(120) CaCoO₃ surface [Pnma, #62]
functional: r²SCAN
E_surf: 0.93 J m⁻²

(101̄) Cu₅S₂Cl₃ surface [Cm, #8]
functional: r²SCAN
E_surf: 0.22 J m⁻²

(114) ZnGa₂SnAs₄ surface [I4̄, #82]
functional: r²SCAN
E_surf: 0.80 J m⁻²

(001) Ta₈MoGa₂Sn surface [C2/c, #15]
functional: r²SCAN
E_surf: 2.16 J m⁻²

(112) CaBe₂Ge₂ surface [P4/nmm, #129]
functional: r²SCAN
E_surf: 0.88 J m⁻²

Ge2Si2BrCl [P-3m1], (10-11) surface
functional: r²SCAN+rVV10
E_surf: 0.85 J m⁻²

(001) V₂MoSi surface [P4₂/mmc, #131]
functional: r²SCAN
E_surf: 2.78 J m⁻²

(0001) LiAlP₂Se₆ surface [P3̄1c, #163]
functional: r²SCAN+rVV10
E_surf: 0.13 J m⁻²